Calculated properties

[PW91] ScInAlGaO6 (R3, no. 146) (remark: doubtful: it includes the strain energy of another functional's geometry): enthalpy of mixing ΔH_mix from the R3 end members ScInGa2O6 and ScInAl2O6 = -0.391 meV/atom